Simulation summary

| Crystal | Symmetry | System | Method | Remark | Result | observed |
|---|---|---|---|---|---|---|
| TlTaCl<sub>6</sub> | F-43m, #216 | ISPIN = 1 | r²SCAN | - | volume 30.8 A^3/atom | - |
| Pr<sub>3</sub>Pt<sub>3</sub>Bi<sub>4</sub> | I-43d, #220 | compare: mixture | RPBE | 4f levels left out | DFT-RPBE band gap energy E<sub>g</sub> 0.00 eV | - |
| zinc-blende CdTe | F-43m | - | GGA-PBE | - | enthalpy of formation -0.46 eV/atom | formation enthalpy -24 kcal/mol (300 K) |
| ErVB<sub>3</sub> | P2<sub>1</sub>/m, #11 | - | GGA-PBE | - | enthalpy of formation -0.70 eV/atom | - |
| HfNI | R-3m | - | GGA-PBE | - | volume 23.2 A^3/atom | - |
| NbO(AsO<sub>4</sub>) | P4/n, #85 | - | r²SCAN | - | mass density 4.67 g cm⁻³; crystal binding energy relative to isolated atoms 5.47 eV/atom | - |
| RbCuSb<sub>2</sub>Te<sub>4</sub> | P2<sub>1</sub>/m, #11 | - | r2SCAN+rVV10 | - | mass density 5.73 g cm⁻³; energy above the lowest-energy combination of other phases 49 meV atom⁻¹; crystal binding energy relative to isolated atoms 2.88 eV/atom | - |
| NbBr<sub>5</sub> | P-1, #2 | - | r2SCAN+D4 | - | enthalpy of formation -1.02 eV/atom | NbBr5 (phase not stated): formation enthalpy -134.6 kcal/mol |
| W<sub>2</sub>RuB | Cmcm, #63 | - | r²SCAN | - | mass density 15.71 g cm⁻³; energy above the lowest-energy combination of other phases 97 meV atom⁻¹; crystal binding energy relative to isolated atoms 7.22 eV/atom; total DOS at the Fermi energy 0.53 per eV per atom | - |
| CsCrSe<sub>2</sub> | Fd-3m, #227 | - | GGA-PBE | - | magnetic moment per atom 0.75 μB/atom | - |
| ThScSi | P4/nmm, #129 | - | r²SCAN | - | volume 24.0 A^3/atom | - |
| Cd(OH)<sub>2</sub> | Pmn2<sub>1</sub>, #31 | - | r²SCAN | - | mass density 4.95 g cm⁻³; energy above the lowest-energy combination of other phases 23 meV atom⁻¹; crystal binding energy relative to isolated atoms 3.42 eV/atom | Cd(OH)2 (trigonal, P-3m1): density 4790 kg/m³ (288 K) |
| EuBeGe | P6<sub>3</sub>/mmc, #194 | - | r²SCAN | - | incompressibility 64 GPa | - |
| Ti<sub>3</sub>Pb | Pm-3m, #221 | - | GGA-PBE | - | enthalpy of formation -0.03 eV/atom | - |
| Sr<sub>2</sub>BiCoO<sub>6</sub> | P2<sub>1</sub>/c, #14 | - | r2SCAN+U | - | mass density 6.79 g cm⁻³ | - |
| Na<sub>5</sub>AuSb<sub>2</sub> | R-3m, #166 | - | the learned potential PET-MAD | - | MLIP-only relaxed energy of the most stable alternative structure found minus that of the crystal 0.0 meV atom⁻¹ | - |
| TiVNiAl<sub>7</sub> | I4/mmm, #139 | - | r²SCAN | - | enthalpy of formation -0.42 eV/atom | - |
| rhombohedral BiAlO3 | R3c | - | r2SCAN+D4 | - | volume 11.0 A^3/atom | - |
| Ca<sub>3</sub>LaBi<sub>3</sub> | R3c, #161 | - | r2SCAN+rVV10 | - | magnetic moment per atom 0.00 μB/atom | - |
| Tm3ScO6 | R-3 | - | GGA-PBE | - | volume 13.8 A^3/atom | - |
| Mn<sub>3</sub>Ni<sub>2</sub>PtSb<sub>3</sub> | P3m1, #156 | - | r²SCAN | - | volume 18.0 A^3/atom | - |
| KTlCl<sub>4</sub> | I4<sub>1</sub>/a, #88 | - | r²SCAN | - | mass density 3.47 g cm⁻³; energy above the lowest-energy combination of other phases -27 meV atom⁻¹; crystal binding energy relative to isolated atoms 2.73 eV/atom | - |
| Hf<sub>2</sub>Zr<sub>3</sub>Au<sub>3</sub>B | P6<sub>3</sub>/mcm, #193 | - | GGA-PBE | - | volume 18.9 A^3/atom | - |
| Gd2PtBi | Pm-3m | - | r²SCAN | - | magnetic moment per atom 3.68 μB/atom | - |